Calculated properties

When HfPt6Ag [#123] is calculated with r2SCAN meta-GGA, the N(E) within ~0.4 eV of EF is 0.747 states/eV per atom.

We ran HSE06 hybrid DFT on Li_Cu in Cu2ZnSnSe4 [#121] (1-in-10 replacement) and found that its ΔE_sub is -1.59 eV.

When the (100) facet of CaZn2GaAl [#44] (film thickness 6.1 Å) is calculated with DFT (PBEsol), the E_surf is 1.17 J/m^2.

When Al-site vanadium (site 2 of 2) in D022 NbAl3 (1-in-27 replacement) is calculated with r2SCAN meta-GGA, the ΔE_sub is 1.51 eV.

We ran r2SCAN+rVV10 on V_Al^{×} (site 2 of 3) in TiRh4Al3 [#123] (supercell size: 32 atoms, reference: pure elements) and found that its E_form is 2.45 eV.

We ran HISS on the (101) facet of Ti2Co2Cu [#127] (film thickness 10.5 Å) and found that its WF is 3.67 eV.

When PbRuO3 [P21/m] is calculated with r2SCAN meta-GGA (remark: doubtful), the average electron effective mass is 1.37 m0.

When TlAgMnSnBr6 [#146] is calculated with PET-OMat-S (machine-learned potential), the formation enthalpy is -0.82 eV/atom.

We ran HSE06 hybrid DFT on the (010) surface of TiAl [Pmma] (17.4 Å film) (remark: doubtful: it includes the strain energy of another functional's geometry) and found that its E_surf is 1.64 J/m^2.

When NiCu2Sn4 [R-3m] is calculated with PET-OMat-S (machine-learned potential), the elastic stiffness coefficient c44 is 30.91 GPa, the Poisson's ratio (Voigt–Reuss–Hill average) is 0.348, the longitudinal acoustic velocity (polycrystalline average) is 3.811 km/s, the aggregate shear-wave velocity VS is 1.840 km/s and the Debye temperature from elastic constants is 227.1 K.

We ran DFT-LDA on Si_C (site 3 of 3) in Zr8C4O [#115] (1-in-8 replacement) and found that its N(E) within ~0.4 eV of EF is 0.580 states/eV per atom.

We ran WC on MgCd2HgTe4 [#121] and found that its calculated largest Eg near the Fermi energy is 0.653 eV and its calculated energy gap between occupied and unoccupied states is 0.653 eV.

We ran r2SCAN meta-GGA on Hf substituting for Ta in YTaGe [I4/mmm] (1 in 10) and found that its ΔE_sub is -0.20 eV.

We ran r2SCAN+SOC on Ir5ZnAl4 [#123] and found that its N(E) within ~0.4 eV of EF is 0.142 states/eV per atom.

We ran PET-OMat-S (machine-learned potential) on Nb2Sn3 [#64] (remark: without LO-TO splitting) and found that its highest Γ-point phonon frequency is 242 cm^-1.

When Cu_In in α′-Ag3In [#221] (1-in-8 replacement) is calculated with r2SCAN+SOC (remark: doubtful), the ΔE_sub is 0.43 eV.

When V_N^{×} (site 4 of 4) in InAl2N3 [#146] (periodic cell with 24 atoms) is calculated with BLYP (remark: doubtful), the cell spin magnetic moment is 0.119 μB and the largest local magnetic moment (spin contribution) is 0.009 μB.

We ran vdW-DF3-opt2 on the (100) facet of Cu2HfS2Se [#12] (film thickness 9.2 Å) and found that its IP is 5.03 eV.

When Fe2Ni3 [C2/m] is calculated with DFT (PBEsol), the volume per atom is 10.7 Å³/atom.

When Sc4AlInN6 [Cmmm] is calculated with r2SCAN meta-GGA (remark: doubtful: two programs disagree under PBEsol), the hole effective mass (harmonic mean over directions) is 0.506 m0.

When Ga substituting for Sn in PdNiCuSn [I-4m2] (1 in 8) is calculated with HSE06 hybrid DFT, the N(E) within ~0.4 eV of EF is 0.298 states/eV per atom.

When PbBrI [P-62m] is calculated with DFT (PBEsol), the theoretical density is 7.391 g/cm³, the mean nearest-neighbour distance is 3.217 Å, the lattice parameter a is 8.258 Å, the lattice parameter c is 4.724 Å and the mean separation ⟨d⟩ between lead and its 9 closest neighbors is 3.302 Å.

We ran r2SCAN meta-GGA on the (110) surface of Zr5FeZn4 [P4/mmm] (9.2 Å film) and found that its mean nearest-neighbour distance is 2.797 Å, its height difference between the highest and lowest nuclei in the film is 7.219 Å and its shortest interatomic distance d_min is 2.629 Å.

When the (11-20) facet of BeZn2Se2Te [#156] (film thickness 9.9 Å) is calculated with DFT-LDA, the calculated minimum direct band gap is 1.742 eV.